Computed values

With HSE, we obtain for C on O's site next to Ca on Hf's site in monoclinic HfO2 (P21/c) (charge 0, spin 1, on the O site with 3 Hf at a mean 2.08 Å, about C1 symmetry, nucleus: Hf with 6 O at 2.10 to 2.17 Å and 1 C at 2.34 Å, 2.34 Å from the atom with the most spin) (remark: the isotropic part lacks core polarization) a principal ¹⁷⁷Hf hyperfine value (smallest in size) of 48.6 MHz, a principal ¹⁷⁷Hf hyperfine value (middle in size) of 50.1 MHz and a principal ¹⁷⁷Hf hyperfine value (largest in size) of 65.1 MHz.